DFT results

1. zincblende ZnSe, O at an interstitial site: HSE06 r_min(O–Se), charge state q = 0 1.75 Å, r_min(O–Zn), charge state q = -2 2.00 Å
2. wurtzite GaN (P63mc), Ge on Ga's site next to O on N's site, in its lowest form at each charge: r2SCAN (remark: the pair may not be bound; its two charges lie on unlike sites or axes; not checked against measurements) (0/2+) charge transition level above the VBM 2.03 eV, dε(+2/0)/dP, referenced to the VBM 9 meV/GPa, pressure derivative of the (+2/0) level depth below the conduction-band minimum 27 meV/GPa
3. amorphous MoO3, OH coverage 4.1 nm⁻² (native MoOx model), reaction O-H* + Ru(dmpd)2 → O-Ru(dmpd)* + Hdmpd (Ru(dmpd)2 = bis(2,4-dimethylpentadienyl)ruthenium), 10 Pa gas pressure, 1.46 nm² cell: transition-state theory on rev-vdW-DF2//r²SCAN+rVV10 (remark: this method missed its lab check on sticking probabilities; a structure isn't fully relaxed; an upper limit; from a constrained structure, not a true saddle; includes a surface proton's move; its electronic state is in doubt; one patch of a glass that a learned potential made; with estimated vibrations) activation energy for reaction out of the adsorbed state from the Arrhenius equation at 250 °C 1.34 eV, log10 of the rate constant from the adsorbed state in s⁻¹ at 250 °C -0.3
4. the gas-phase dissociative electron attachment e⁻ + ZnH(SiH3) → Zn(SiH3) + H⁻: CCSD(T)//ωB97X-D3(BJ) (remark: not checked against measurements) minimum energy thermochemically required for the reaction at 0 K 2.54 eV